With B3LYP-D4/C-PCM with 12 explicit outer waters, we obtain for aqueous [Ce(C5H7O2)(OH)(H2O)6]²⁺ (tricapped trigonal prismatic, singlet, ligand bound by 2 carbonyl O; ligand, in any protonation state: acetylacetonate) a mean Ce–O bond length to the ligand's carbonyl group of 2.352 Å, an average Ce–O distance to the hydroxo ligands of 2.154 Å, an average Ce–Ow bond distance of 2.583 Å, a number of H-bonds donated to outer-shell waters of 12 and a no. of H-bonds accepted from outer H₂O of 7.